Calculated properties

At the r²SCAN level, In<sub>3</sub>RuBa in Pm-3m, cubic shows a calculated electronic band gap of 0.00 eV.